First-principles data

SCAN+rVV10 gives rhombohedral Pt3STe3Se2 (R3, no. 146) (remark: doubtful: the cell and its end members may not have kept one structure) an energy of mixing from Pt3SSe5 and Pt3STe5 in the R3 structure of 16.38 meV/atom.